1. Hf2NbFe8Al (P3m1): r2SCAN net moment 1.24 μB/atom
2. HfTa3N6 (P21/m), (10-1)-oriented surface: r2SCAN surface energy 1.47 J/m2
3. Hf3V2Ge3 (P63/mcm): r2SCAN magnetisation μ0M in r2SCAN 0.00 T
4. Mo3B2 (P4/mbm): r2SCAN calculated band gap 0.00 eV
5. Cd3MnS4 (P-43m): HSE06 net moment 0.00 μB/atom
6. ThRu (Cmcm): the RPA on formation and cohesion (on r2SCAN's orbitals) formation energy by the RPA -0.35 eV per atom; vs lab value: formation enthalpy = -121.8 kJ/mol (orthorhombic, 298 K)
7. GeI2Br2 (C2/c): r2SCAN+rVV10 shear modulus 5 GPa, Young's modulus 13 GPa
8. Li2SrSiO4 (lithium strontium orthosilicate) (I-42m): r2SCAN calculated band gap 5.93 eV
9. orthorhombic calcium zirconium trioxide (Pnma): HSE06 calculated band gap 5.68 eV
10. TiFeGe (P-62m): r2SCAN shear modulus 79 GPa, Young's modulus 200 GPa
11. Tm5Ir19P12 (P-62m): r2SCAN bulk modulus 224 GPa
12. AgZn2GaSe4 (I-42m), (110)-oriented surface: r2SCAN surface energy 0.38 J/m2
13. CaLaCrTiO6 (Pc): r2SCAN shear modulus 103 GPa, Young's modulus 262 GPa
14. Sc4SbS3 (P63/mmc): r2SCAN volume 19.4 Å³/atom
15. orthorhombic MnNiGe (Pnma): r2SCAN largest atomic moment 3.53 μB, magnetisation 0.98 T, size of the spin polarisation at Fermi level 3 %, lead of parallel spins over the best other order 6 meV per magnetic atom
16. Mn2Ga3 (P-3m1), (11-20)-oriented surface: r2SCAN surface energy 1.14 J/m2